Calculated properties

formula	symmetry	system	functional	remark	result
clean Si(111)-2×2 with adatoms	-	neutral P atom on Si's site, 1.54 nm² cell	HSE06-D3(BJ)//r2SCAN+rVV10	r2SCAN+rVV10 missed its lab check	segregation energy from the sixth atomic layer to an adatom's place (negative if favourable) -0.17 eV; segregation energy from the sixth atomic layer to the top atomic layer (a site that bears an adatom) (negative if favourable) -0.32 eV; segregation energy from the sixth atomic layer to the top atomic layer (a threefold site) (negative if favourable) -1.15 eV; 6th-to-2nd-layer segregation energy, negative when segregation is favoured -0.47 eV; energy change on moving the atom from the sixth layer to the third layer -0.38 eV
Ge(GeH3)2(SiH3)-H + HO2⁻ reaction (Ge-H oxidation in water, cluster model of SiGe)	-	microsolvated by 3 additional waters, 1 mol/L etchant, concerted oxidation	ωB97M-V/C-PCM//B3LYP-D4	this method missed its lab check; probably too high, as this functional overestimates saddles with a long O-O bond	Gibbs energy at 25 °C of the activated complex (forming Ge···O and H···O, breaking Ge···H and O···O) minus that of the isolated reactants 134.0 kJ mol⁻¹
tetragonal Mo5Si3	I4/mcm	-	PBEsol	not checked against measurements	ħ²ω_p² (Drude, E ∥ a) 12.0 eV²; squared Drude plasma frequency (ħω_p)² along c 10.3 eV²
elementary step SiH3F* + * → SiH3* + F* on C54-TiSi2(111) with Si termination	-	-	rev-vdW-DF2	the saddle has no imaginary mode on a rigid slab	d(F–Si) at the transition state for the bond being cleaved 2.38 angstrom; q_Bader(ads) at the TS -0.92 e; ZPE correction to E_a,fwd -0.01 eV
N on O's site in amorphous In-Ga oxide (In:Ga = 2:1)	-	at an O site originally bonded to Ga at 1.81 Å, In at 2.14 Å, In at 2.28 Å	HISS	a learned potential made the glass; not checked against measurements, and a related check on crystals missed; one site in one model	(+/−) thermodynamic transition level below the conduction band edge 1.08 eV; (+/−) thermodynamic transition level above the valence band edge 2.51 eV
gaseous Fe(OH)2⁻	-	quartet, anion of: dihydroxoiron	ωB97X-D3(BJ)	-	Fe Hirshfeld charge -0.17 e; Hirshfeld (stockholder) charge on each hydroxo group -0.42 e; Hirshfeld spin on Fe 2.90; Hirshfeld spin population ρ_s of each hydroxo group 0.05
a-HfO2 with an OH site density of 6.7 sites/nm²	-	(cyclopentadienyl)tris(dimethylamido)hafnium adsorbed on a full inhibitor layer of butylphosphonic acid (bound by BuPO3H2 + OH* → PC4H10O3* + H2O; 3.3 per nm²), less one molecule per cell,, cell footprint 1.19 nm²	transition-state theory on rev-vdW-DF2//r2SCAN+rVV10	not checked against measurements; one patch of a glass that a learned potential made; with estimated vibrations	activation energy of non-dissociative desorption at 250 °C (Arrhenius) 0.94 eV; log10 of the rate constant for non-dissociative desorption in s⁻¹ at 150 °C 7.9; log10 of the rate constant for non-dissociative desorption in s⁻¹ at 250 °C 10.0; log10 of the rate constant for non-dissociative desorption in s⁻¹ at 350 °C 11.5
reaction Rh(hfac)(CO)2(g) + 4 H2(g) → Rh(s) + 3/2 CF3CHO(g) + 5/2 CO(g) + 3/2 CH4(g) + 3/2 HF(g)	-	hfac: hexafluoroacetylacetonate	RPBE//rev-vdW-DF2	this method missed its lab check, putting depositions too far uphill	electronic energy of reaction -0.76 eV; Gibbs free energy change at 200 °C for gaseous reactants and products each at 1 bar -2.42 eV; Gibbs free energy change at 300 °C for gaseous reactants and products each at 1 bar -2.84 eV; Gibbs free energy change at 400 °C for gaseous reactants and products each at 1 bar -3.24 eV